We ran HSE on IrLiO₆Sn₂ (#146) and found that its second-order elastic constant C33 is 208.6 GPa, its second-order elastic constant C44 is 90.43 GPa, its Poisson's ratio ν_H in the Hill approximation is 0.284, its longitudinal sound speed in the polycrystalline material is 5.722 km/s, its polycrystalline transverse sound velocity is 3.145 km/s and its Debye temperature derived from elastic moduli is 466.2 K.

When AgAl₄Co₂Ru (#139) is calculated with BEEF-vdW, the second-order elastic constant C33 is 203.2 GPa, the second-order elastic constant C44 is 102.7 GPa, the Poisson's ratio ν_H in the Hill approximation is 0.271, the longitudinal sound speed in the polycrystalline material is 6.339 km/s, the polycrystalline transverse sound velocity is 3.554 km/s and the Debye temperature derived from elastic moduli is 497.4 K.